Calculated properties

ZrHCl3 adsorbate on D0₂₃-type ZrAl3(110), Al termination
functional: rev-vdW-DF2
remark: this method missed its lab check
formation energy (against Zr(s), HCl(g) and H2(g)): -6.45 eV

HfO2 in Pca21, F on O's site next to N on O's site, charge +1, spin 1/2, on the O site with 3 Hf at a mean 2.10 Å and the O site with 3 Hf at a mean 2.10 Å, about C1 symmetry, nucleus: O with 3 Hf at 2.03 to 2.17 Å, 2.63 Å from the atom with the most spin
functional: HSE06
remark: the electron may be partly the host's own
isotropic ¹⁷O hyperfine coupling a: -16.5 MHz
axial ¹⁷O hyperfine coupling b (A∥ = a + 2b): -7.85 MHz
quadrupole coupling eQVzz/h of ¹⁷O: 1.86 MHz
field-gradient asymmetry η: 0.26
net spin on the atom (in its Voronoi cell): 0.045 electrons
net s spin on the atom (in its PAW sphere): 0.002 electrons